DFT results

r2SCAN+rVV10 run on OH-terminated α-cristobalite SiO2(101) bearing 4.9 single Si–OH groups per square nanometer, surface O atom (bonded to H and Si, and to Hf of the adsorbate; level with the adsorbate-free surface's top heavy atom) beside the adsorbed product of the step O-H* + Hf(NEt2)4 → O-Hf(NEt2)3* + HNEt2, coverage = 0.61/nm2 (remark: the product may have lower forms) finished: bond length O-H = 0.97 Å, bond length O-Si = 1.65 Å, bond length O-Hf (to the adsorbate) = 2.52 Å
r2SCAN+rVV10 run on Si(100)-(2×1), with one H on each dimer atom, O atom (in C5H6F3O2; bonded to H and C; donating an H bond to O) of reacted trifluoroacetylacetone (enol) (turned into C5H6F3O2 (with H from the slab, on Si)), coverage 0.85 per nm² (remark: other products may be lower) finished: bond length O-H = 0.97 Å, bond length O-C = 1.35 Å, hydrogen-bond length from H to its acceptor (donated to O) = 1.84 Å, height above the adsorbate-free surface's top heavy atom = 3.3 Å
r2SCAN+rVV10 run on hydroxylated α-Al2O3(0001) surface with 15.3 bridging OH groups per nm², surface O atom (bonded to H and 2 Al, and to Al of the adsorbate; donating 2 H bonds to O; 0.1 Å above the adsorbate-free surface's top heavy atom) beside the adsorbed product of the step O-AlMe2* + H2O → O-AlMe(OH)* + CH4 (earlier: AlMe3 monomer binds at O-H and loses Me as CH4), coverage = 0.73/nm2 (remark: the product may have lower forms) finished: bond length O-H = 0.99 Å, shortest bond length O-Al = 1.86 Å, longest bond length O-Al = 2.20 Å, bond length O-Al (to the adsorbate) = 1.91 Å, shortest hydrogen-bond length from H to its acceptor (donated to O) = 1.94 Å
r2SCAN+rVV10 run on monoclinic HfO2(-111) hydroxylated to 2.3 bridged and 2.3 terminal OH groups/nm², O atom (in C9H17HfN2O3; bonded to H and O, and to Hf of the surface; donating an H bond to O) of the adsorbed product of the step O-Hf(C5H5)(NMe2)2* + O3 → O-Hf(C5H5)(NMe2)(NMeCH2-OOOH)* (earlier: HfCp(NMe2)3 binds at O-H and loses NMe2 as HNMe2), coverage = 0.76/nm2 (remark: the product may have lower forms) finished: bond length O-H = 1.02 Å, bond length O-O = 1.45 Å, bond length O-Hf (to the surface) = 2.44 Å, hydrogen-bond length from H to its acceptor (donated to O) = 1.52 Å, height above the adsorbate-free surface's top heavy atom = 0.4 Å
r2SCAN+rVV10 run on bare W(110) surface, O atom (bonded to H and C, and to W of the surface) of intact adsorbed BuOH, coverage = 0.88/nm2 finished: bond length O-H = 0.97 Å, bond length O-C = 1.46 Å, bond length O-W (to the surface) = 2.20 Å, height above the adsorbate-free surface's top heavy atom = 2.3 Å
r2SCAN+rVV10 run on amorphous InGaZnO4 surface with OH at an areal density of 6.9 nm⁻², surface O atom (bonded to H and Ga, and to Hf of the adsorbate; 0.8 Å above the adsorbate-free surface's top heavy atom) beside the adsorbed product of the step O-H* + HfCl4 → O-HfCl3* + HCl, coverage = 0.86/nm2 (remark: one small patch, and a learned potential made the glass; the surface is metastable, as it has a lower form; the product may have lower forms) finished: bond length O-H = 0.96 Å, bond length O-Ga = 1.91 Å, bond length O-Hf (to the adsorbate) = 2.13 Å
r2SCAN+rVV10 run on TiN(100) (clean surface), O atom (bonded to H and C, and to Ti of the surface; donating an H bond to O) of intact adsorbed hexafluoroacetylacetone (enol), coverage = 0.86/nm2 (remark: at best metastable, as a reacted form is lower) finished: bond length O-H = 0.98 Å, bond length O-C = 1.47 Å, bond length O-Ti (to the surface) = 2.21 Å, hydrogen-bond length from H to its acceptor (donated to O) = 1.91 Å, height above the adsorbate-free surface's top heavy atom = 2.0 Å